We ran hybrid DFT (HSE06) on an Y_In center in ordered In0.5Al0.5P in P-4m2, tetragonal and found that its dNN(Y–P) at q = 0 is 2.66 angstrom and its off-center displacement of Y (charge state 0) is 0.02 angstrom.